Within DFT (r2SCAN), the (331) surface of FeNiAl$_{2}$ (space group Fm-3m, no. 225) is found to have an E$_{vac}$ − E$_{F}$ of 4.5 eV.
The (11-20) surface of Be$_{6}$BN$_{4}$ (space group R3m, no. 160) was studied in DFT (r2SCAN), where its E$_{vac}$ − E$_{F}$ equals 3.4 eV.
The (105) surface of LuCo$_{2}$B$_{2}$ (space group I4/mmm, no. 139) (spin polarisation off) was studied in DFT (r2SCAN), where its E$_{vac}$ − E$_{F}$ equals 3.4 eV.
Within DFT (r2SCAN), the (101) surface of o-Fe$_{3}$B is found to have an E$_{vac}$ − E$_{F}$ of 4.3 eV.
The (001) surface of BaZrSb (space group P4/nmm, no. 129) was studied in DFT (r2SCAN), where its E$_{vac}$ − E$_{F}$ equals 2.0 eV.
The (121) surface of Fe$_{4}$GaB$_{4}$ (space group Immm, no. 71) was studied in DFT (r2SCAN), where its E$_{vac}$ − E$_{F}$ equals 4.8 eV.
Within DFT (r2SCAN), the (210) surface of MgGaAl (space group Pnma, no. 62) is found to have an E$_{vac}$ − E$_{F}$ of 4.0 eV.
The (110) surface of LiBa2OsO6 (space group Fm-3m) was studied in DFT (r2SCAN), where its E$_{vac}$ − E$_{F}$ equals 4.3 eV.
Within DFT (r2SCAN), the (100) surface of Cu$_{4}$Se$_{5}$S (space group Pmmn, no. 59) is found to have an E$_{vac}$ − E$_{F}$ of 5.4 eV.
The (011) surface of NbW3Mo2 (space group Imma) was studied in DFT (r2SCAN), where its E$_{vac}$ − E$_{F}$ equals 3.7 eV.
The (101) surface of Na$_{2}$Ta$_{5}$N$_{8}$ (space group P2/c, no. 13) was studied in DFT (r2SCAN), where its E$_{vac}$ − E$_{F}$ equals 2.9 eV.
Within DFT (r2SCAN), the (001) surface of Ta$_{2}$AlB$_{2}$ (space group Pmmn, no. 59) is found to have an E$_{vac}$ − E$_{F}$ of 3.1 eV.
Within r2SCAN+D4, the (110) surface of BiSe (space group Cmcm, no. 63) is found to have an E$_{vac}$ − E$_{F}$ of 4.2 eV.
Within DFT (r2SCAN), the (021) surface of ZrTi2N (space group Cmmm) is found to have an E$_{vac}$ − E$_{F}$ of 3.4 eV.
Within DFT (r2SCAN), the (11-20) surface of Fe$_{6}$Al$_{7}$ (space group R-3m, no. 166) is found to have an E$_{vac}$ − E$_{F}$ of 4.4 eV.
The (331) surface of Cd$_{3}$Sn (space group Pm-3m, no. 221) was studied in DFT (r2SCAN), where its E$_{vac}$ − E$_{F}$ equals 4.0 eV.
Within DFT (LDA), the (10-17) surface of Zr$_{2}$W$_{3}$Re (space group R-3m, no. 166) is found to have an E$_{vac}$ − E$_{F}$ of 4.1 eV.
The (001) surface of Ta$_{6}$W$_{7}$InSb$_{2}$ (space group P4/mmm, no. 123) was studied in DFT (r2SCAN), where its E$_{vac}$ − E$_{F}$ equals 3.4 eV.
Within DFT (r2SCAN), the (131) surface of Hf$_{6}$N$_{5}$ (space group C2/m, no. 12) is found to have an E$_{vac}$ − E$_{F}$ of 2.6 eV.
The (100) surface of YAu$_{3}$ (space group Pmmn, no. 59) was studied in DFT (r2SCAN), where its E$_{vac}$ − E$_{F}$ equals 4.1 eV.
The (001) surface of MnP-type NiSi (space group Pnma, no. 62) (spin polarisation off) was studied in DFT (PBEsol), where its E$_{vac}$ − E$_{F}$ equals 4.5 eV. Experiment gives NiSi (Pnma) a work function of 4.84 eV (approximate value).
The (01-12) surface of ScSnO$_{2}$ (space group R-3m, no. 166) was studied in DFT (r2SCAN), where its E$_{vac}$ − E$_{F}$ equals 3.8 eV.
Within r2SCAN+rVV10, the (01-11) surface of In$_{2}$Se (space group P-3m1, no. 164) is found to have an E$_{vac}$ − E$_{F}$ of 3.6 eV.
Within DFT (r2SCAN), the (0001) surface of RbZr$_{2}$S$_{3}$ (space group P-3m1, no. 164) is found to have an E$_{vac}$ − E$_{F}$ of 2.0 eV.
The (0001) surface of Zr3Ta2Ga3C (space group P63/mcm) was studied in DFT (r2SCAN), where its E$_{vac}$ − E$_{F}$ equals 3.6 eV.
Within DFT (r2SCAN), the (111) surface of FeGe (space group P4/mmm, no. 123) is found to have an E$_{vac}$ − E$_{F}$ of 4.8 eV.
Within DFT (r2SCAN), the (110) surface of Sc$_{2}$Fe$_{2}$RuAl (space group Cmcm, no. 63) is found to have an E$_{vac}$ − E$_{F}$ of 3.6 eV.
The (130) surface of Ti$_{3}$Ni$_{2}$Si$_{3}$ (space group Cmcm, no. 63) (spin polarisation off) was studied in DFT (r2SCAN), where its E$_{vac}$ − E$_{F}$ equals 4.5 eV.
The (110) surface of ThPt$_{12}$ (space group I4/mmm, no. 139) was studied in DFT (PBEsol), where its E$_{vac}$ − E$_{F}$ equals 5.8 eV.
The (001) surface of CsSrRu$_{4}$Ge$_{2}$As$_{2}$ (space group P4/mmm, no. 123) was studied in DFT (r2SCAN), where its E$_{vac}$ − E$_{F}$ equals 1.0 eV.
Within DFT (r2SCAN), the (100) surface of Zr$_{2}$TiSi (space group P4$_{2}$/n, no. 86) is found to have an E$_{vac}$ − E$_{F}$ of 3.6 eV.
Within DFT (r2SCAN), the (010) surface of LaY2IrN (space group Cmcm) is found to have an E$_{vac}$ − E$_{F}$ of 3.1 eV.